DFT results

## CaLa4Y4 (P-1)
r2SCAN results
N(EF): 0.98 per eV per atom

## PtMnBi2O8 (Cmmm)
r2SCAN results
N(EF): 0.22 per eV per atom

## Sn8AgPd2 (C2/m)
r2SCAN results
N(EF): 0.41 per eV per atom

## Ir5MgLa2B2 (P4/mbm)
r2SCAN results
N(EF): 0.31 per eV per atom

## Ni3Ba2Si5 (Ibam)
r2SCAN results
N(EF): 0.40 per eV per atom

## SrAu5Sn2 (Immm)
r2SCAN results
N(EF): 0.34 per eV per atom

## CaFeN3 (Pmma)
r2SCAN results
N(EF): 0.20 per eV per atom

## Ir2Mo (Cmcm)
r2SCAN results
N(EF): 0.65 per eV per atom